At the DFT (r2SCAN) level, Mg₃Ag₂Al (space group P4/mmm) shows a spectral width of the hyperbolic regime of 0.00 eV and a mean imaginary dielectric constant ε₂ due to interband transitions at wavelengths of 800 to 2500 nm of 49.
At the DFT (r2SCAN) level, Sr₃MgIn (space group Cmcm) shows a spectral width of the hyperbolic regime of 0.00 eV and a mean imaginary dielectric constant ε₂ due to interband transitions at wavelengths of 800 to 2500 nm of 35.
According to DFT (r2SCAN), BaNi₂In (space group R-3m) has a spectral width of the hyperbolic regime of 0.11 eV and a mean imaginary dielectric constant ε₂ due to interband transitions at wavelengths of 800 to 2500 nm of 17.
According to DFT (r2SCAN), ScCu4Zn4 (space group I4/mmm) has a spectral width of the hyperbolic regime of 0.00 eV and a mean imaginary dielectric constant ε₂ due to interband transitions at wavelengths of 800 to 2500 nm of 41.
According to DFT (r2SCAN), Sc₄IrCu₃ (space group P4/mmm) has a spectral width of the hyperbolic regime of 0.00 eV and a mean imaginary dielectric constant ε₂ due to interband transitions at wavelengths of 800 to 2500 nm of 22.
At the DFT (r2SCAN) level, CaPtSi2 (space group Cmcm) shows a spectral width of the hyperbolic regime of 0.00 eV and a mean imaginary dielectric constant ε₂ due to interband transitions at wavelengths of 800 to 2500 nm of 21.
At the DFT (r2SCAN) level, Mg8Rh2Bi3 (space group Cmmm) shows a spectral width of the hyperbolic regime of 0.00 eV and a mean imaginary dielectric constant ε₂ due to interband transitions at wavelengths of 800 to 2500 nm of 34.
According to DFT (r2SCAN), Mg₅In₂Si₂ (space group Cmce) has a spectral width of the hyperbolic regime of 0.00 eV and a mean imaginary dielectric constant ε₂ due to interband transitions at wavelengths of 800 to 2500 nm of 48.
At the DFT (r2SCAN) level, Zr2Fe3Sn (space group P63/mmc) shows a spectral width of the hyperbolic regime of 0.00 eV and a mean imaginary dielectric constant ε₂ due to interband transitions at wavelengths of 800 to 2500 nm of 41.
At the DFT (r2SCAN) level, LaMnGa₆ (space group P4/mmm) shows a spectral width of the hyperbolic regime of 0.00 eV and a mean imaginary dielectric constant ε₂ due to interband transitions at wavelengths of 800 to 2500 nm of 42.
At the DFT (r2SCAN) level, Ta5NbW4 (space group P4/mmm) shows a spectral width of the hyperbolic regime of 0.00 eV and a mean imaginary dielectric constant ε₂ due to interband transitions at wavelengths of 800 to 2500 nm of 25.
At the DFT (r2SCAN) level, SrPdPt₂Si₂ (space group P-3m1) shows a spectral width of the hyperbolic regime of 1.89 eV and a mean imaginary dielectric constant ε₂ due to interband transitions at wavelengths of 800 to 2500 nm of 24.
At the DFT (r2SCAN) level, Ca5Ni4 (space group C2/m) shows a spectral width of the hyperbolic regime of 0.00 eV and a mean imaginary dielectric constant ε₂ due to interband transitions at wavelengths of 800 to 2500 nm of 27.
According to DFT (r2SCAN), SrAu₂Al₂ (space group I4/mmm) has a spectral width of the hyperbolic regime of 0.00 eV and a mean imaginary dielectric constant ε₂ due to interband transitions at wavelengths of 800 to 2500 nm of 37.
According to DFT (r2SCAN), Ca₂Ag₄Ga₅ (space group Immm) has a spectral width of the hyperbolic regime of 0.00 eV and a mean imaginary dielectric constant ε₂ due to interband transitions at wavelengths of 800 to 2500 nm of 48.
At the DFT (r2SCAN) level, PtSnSi (space group R-3m) shows a spectral width of the hyperbolic regime of 0.00 eV and a mean imaginary dielectric constant ε₂ due to interband transitions at wavelengths of 800 to 2500 nm of 40.
At the DFT (r2SCAN) level, ordered Zr₀.₇₅Ti₀.₂₅ (space group Imm2) shows a spectral width of the hyperbolic regime of 0.00 eV and a mean imaginary dielectric constant ε₂ due to interband transitions at wavelengths of 800 to 2500 nm of 48.
At the DFT (r2SCAN) level, Sr₃YPd₈ (space group R3m) shows a spectral width of the hyperbolic regime of 0.00 eV and a mean imaginary dielectric constant ε₂ due to interband transitions at wavelengths of 800 to 2500 nm of 28.
At the DFT (r2SCAN) level, AgInSn (space group Ima2) shows a spectral width of the hyperbolic regime of 0.00 eV and a mean imaginary dielectric constant ε₂ due to interband transitions at wavelengths of 800 to 2500 nm of 72.
At the DFT (r2SCAN) level, HfTi₂Nb₂ (space group P2₁/m) shows a spectral width of the hyperbolic regime of 0.00 eV and a mean imaginary dielectric constant ε₂ due to interband transitions at wavelengths of 800 to 2500 nm of 71.
At the DFT (r2SCAN) level, Zn₁₁In (space group I4₁/amd) shows a spectral width of the hyperbolic regime of 0.00 eV and a mean imaginary dielectric constant ε₂ due to interband transitions at wavelengths of 800 to 2500 nm of 97.
According to DFT (r2SCAN), Sc2NiCu6 (space group C2/m) has a spectral width of the hyperbolic regime of 0.00 eV and a mean imaginary dielectric constant ε₂ due to interband transitions at wavelengths of 800 to 2500 nm of 34.
At the DFT (r2SCAN) level, CaPd₂In₂ (space group P4/nmm) shows a spectral width of the hyperbolic regime of 0.00 eV and a mean imaginary dielectric constant ε₂ due to interband transitions at wavelengths of 800 to 2500 nm of 41.
According to DFT (r2SCAN), Y₃Au₄Ga₂ (space group C2/m) has a spectral width of the hyperbolic regime of 0.00 eV and a mean imaginary dielectric constant ε₂ due to interband transitions at wavelengths of 800 to 2500 nm of 36.